DFT results

At the optB86b-vdW on r²SCAN geometries level, diffusion of interstitial vanadium in dimolybdenum nitride (space group No. 141) (remark: not checked against measurements; the host's order may not be its lowest; the perfect host can distort, which makes this less sure; too small to resolve in some methods) shows a migration energy along [010] of 0.03 eV and a migration barrier in all three dimensions of 0.36 eV.
At the r2SCAN level, vacancy-assisted iridium migration in rhodium aluminide (space group No. 221) (Rh-site substitutional–vacancy pair, vacancy also on the Rh site) (remark: not checked against measurements; activation energies built on it missed their lab check) shows a migration barrier in all three dimensions of 4.39 eV and a peak energy of the highest impurity–vacancy exchange step, measured from the most strongly bound impurity–vacancy pair of 4.39 eV.
At the RPBE level, diffusion of the pair of substitutional Cl and a vacancy on Si sites along the (131) twin boundary in C54 TiSi2 (with a the shortest axis and c the longest) (remark: not checked against measurements) shows a migration barrier along [10-1] of 1.80 eV, an in-plane diffusion barrier normal to [10-1] of 2.21 eV, a minimum migration barrier over directions, relative to the bulk value of 0.67 eV and a migration barrier in the easiest direction minus the bulk's, plus the segregation energy of -0.66 eV.
At the PBEsol level, the Mo vacancy on Si-terminated C11b MoSi2(001) (ideal cut, lowest-energy termination) (remark: the same calculation in r2SCAN missed its lab check on pure metals' adatoms; a lower path may exist; this ideal face wouldn't be stable in equilibrium) shows a migration energy Em of 2.98 eV.
At the RPBE on r²SCAN geometries level, Ag migration by the interstitial mechanism in IrO2 (space group P42/mnm) (remark: not checked against measurements; a structure wasn't relaxed in its final electronic state) shows a migration energy along [001] of 0.05 eV, a migration barrier in all three dimensions of 2.22 eV and a highest saddle-point energy along the Ag diffusion path relative to bulk Ag of 5.84 eV.
According to PBEsol on r²SCAN geometries, vacancy-assisted iron migration in vanadium(III) nitride (space group No. 187) (replacing vanadium, with a vanadium-site vacancy as its partner) (remark: not checked against measurements; activation energies built on it missed their lab check) has an Em in the (001) plane of 2.42 eV, an upper bound on the 3D migration barrier of 2.82 eV and a peak energy of the highest impurity–vacancy exchange step, measured from the most strongly bound impurity–vacancy pair of 2.18 eV.
According to r2SCAN, vacancy-assisted yttrium migration in Ti2AlN (space group No. 194) (Al-site substitutional–vacancy pair, vacancy also on the Al site) (remark: not checked against measurements; an upper bound; activation energies built on it missed their lab check) has an Em in the (001) plane of 0.91 eV and a peak energy of the highest impurity–vacancy exchange step, measured from the most strongly bound impurity–vacancy pair of 0.09 eV.
At the r2SCAN level, vacancy-assisted calcium migration in zirconium (space group No. 194) (Zr-site substitutional–vacancy pair, vacancy also on the Zr site) (remark: not checked against measurements) shows a migration barrier in all three dimensions of 0.82 eV, a peak energy of the highest impurity–vacancy exchange step, measured from the most strongly bound impurity–vacancy pair of 0.23 eV and a vacancy–solute binding energy, positive for attraction of 0.26 eV.
At the RPBE level, diffusion of the pair of substitutional C and a vacancy on Si sites in bulk MnP-type NiSi (remark: not checked against measurements) shows an energy barrier for migration of 0.76 eV.
At the optB86b-vdW on r²SCAN geometries level, vacancy-assisted gallium migration in niobium(III) nitride (space group No. 187) (Nb-site substitutional–vacancy pair, vacancy also on the Nb site) (remark: not checked against measurements; activation energies built on it missed their lab check) shows an Em in the (001) plane of 2.67 eV, an upper bound on the 3D migration barrier of 3.39 eV and a peak energy of the highest impurity–vacancy exchange step, measured from the most strongly bound impurity–vacancy pair of 0.49 eV.
At the optB86b-vdW on r²SCAN geometries level, La migration by the vacancy mechanism in Ni3Si (space group Pm-3m) (on Ni's site, paired with a vacancy of Ni) (remark: not checked against measurements; an upper bound; activation energies built on it missed their lab check) shows a migration barrier in all three dimensions of 2.41 eV and a peak energy of the highest impurity–vacancy exchange step, measured from the most strongly bound impurity–vacancy pair of 2.21 eV.
At the RPBE level, diffusion of the pair of substitutional Mg and a vacancy on Si sites in bulk C11b WSi2 (remark: not checked against measurements) shows an energy barrier for migration of 0.78 eV.